{"compound": "α-cristobalite SiO₂(101) surface with 4.9 single silanol groups per nm²", "system": "band of the Si-O stretch of OH bonded to In and Si (one mode per cell) at the reacting site after the step In-O-H* + HfCl4 → In-O-HfCl3* + HCl (earlier: InMe3 binds at O-H and loses Me as CH4, then H2O replaces the grafted group's Me with OH, releasing CH4 (twice)), in-plane cell area of 1.6 nm²", "method": "DFT (PBEsol)", "remark": "not checked against measurements; another conformer than in r2SCAN+rVV10; the product may have lower forms", "integrated IR absorption intensity per cell, polarised along the surface normal [km/mol]": 91}
{"compound": "β-Si₃N₄(0001) with 6.0 OH/nm² and 6.0 NH/nm²", "system": "band of the O-H stretch of hydrogen-bonded OH bonded to Si (the higher in wavenumber of 2 such; 2 modes per cell) at the reacting site after the step O-H* + Hf(NMe2)4 → O-Hf(NMe2)3* + HNMe2, in-plane cell area of 1.5 nm²", "method": "r2SCAN+rVV10", "remark": "not checked against measurements; the product may have lower forms", "integrated IR absorption intensity per cell, polarised along the surface normal [km/mol]": 6.3}
{"compound": "Si(001)-(2×1):H surface (termination intact outside the sites involved)", "system": "band of the antisymmetric B-H stretch of BH2 bonded to two Si (one mode per cell) at the reacting site after the step BH3(g) → BH2* + H* (at neighbouring atoms of two dimers in one row (bare Si and bare Si)), in-plane cell area of 2.4 nm²", "method": "DFT (PBEsol)", "remark": "not checked against measurements; the product may have lower forms; rough, from few k-points", "in-plane infrared intensity I_x + I_y per cell [km/mol]": 58}
{"compound": "uncovered (111) face of rhodium", "system": "band of the symmetric Rh-C stretch of C bonded to O and three Rh (mixed with the skeletal bend at Rh bonded to C and 9 Rh; motion of the slab's own bonds; one mode per cell) at the reacting site after the step CoCp(CO)2 → Co(C5H5)(CO)* + CO*, in-plane cell area of 1.0 nm²", "method": "rev-vdW-DF2", "remark": "not checked against measurements; the product may have lower forms", "integrated IR absorption intensity per cell, polarised along the surface normal [km/mol]": 0.0}
{"compound": "uncovered (0001) face of ruthenium", "system": "band of the antisymmetric deformation of CH3 bonded to C (4 modes per cell) at the reacting site after the step ZnEt2 → ZnEt* + Et*, in-plane cell area of 1.0 nm²", "method": "DFT (PBEsol)", "remark": "not checked against measurements; the product may have lower forms", "integrated IR absorption intensity per cell, polarised along the surface normal [km/mol]": 3.1}
{"compound": "uncovered (111) face of copper", "system": "band of the antisymmetric deformation of CH3 bonded to C (2 modes per cell) at the reacting site after the step EtSH → SEt* + H* (EtSH dissociates at a bond to H), in-plane cell area of 0.9 nm²", "method": "r2SCAN+rVV10", "remark": "not checked against measurements; the product may have lower forms", "integrated IR absorption intensity per cell, polarised along the surface normal [km/mol]": 6.7}
{"compound": "amorphous InGaZnO₄ surface with 6.9 OH groups per nm²", "system": "band of the antisymmetric C-H stretch of CH3 bonded to Ga (2 modes per cell) at the reacting site after the step O-GaMe2* + H2O → O-GaMe(OH)* + CH4 (earlier: GaMe3 binds at O-H and loses Me as CH4), in-plane cell area of 1.2 nm²", "method": "DFT (PBEsol)", "remark": "not checked against measurements; one small patch, and a learned potential made the glass; the product may have lower forms; rough, from few k-points", "in-plane infrared intensity I_x + I_y per cell [km/mol]": 7.5}